Computed values

[r²SCAN] an extra Fe atom in organosilicate glass (SiCOH) with CH2 as a quarter of its bridges, charge -1, mean over cells' lowest sites (remark: this method missed its lab check; the glass is a bond-switching model): dNN of Fe = 1.65 angstrom
[r²SCAN] GaAs (space group F-43m), Fe on Ga's site at the As core of the Lomer edge dislocation, Burgers vector 1/2⟨110⟩, line along ⟨110⟩, glide plane (001), core structure: 5/7 ring, one defect per 16.0 Å of line (remark: the crystal between the cell's cores is strongly sheared): d_min(Fe–X) in bulk, X = any neighboring atom, charge state -1 = 2.42 angstrom, Löwdin partial charge of Fe in the bulk for the -1 charge state = 0.96 e, Hirshfeld magnetic moment of Fe in the bulk in charge state -1 = 3.33 μB